Simulation summary

Task: estimate the r2SCAN+rVV10 result for a surface Si atom (bonded to O and 2 Si, and to C of the adsorbate; 1.4 Å below the adsorbate-free surface's top heavy atom) beside reacted CH2 (inserted into a surface Si-Si bond) on OH- and H-passivated Si(100)-2×1 (one of each per dimer, OH lining one side of the row and H the other) (adsorption density 0.85 nm⁻²) (remark: the surface is metastable, as it has a lower form; other products may be lower).
Answer: d_Si-O 1.67 Å, shortest Si–Si bond length 2.35 Å, longest Si–Si bond length 2.36 Å and interatomic distance of the Si-C bond (substrate to adsorbate) 1.88 Å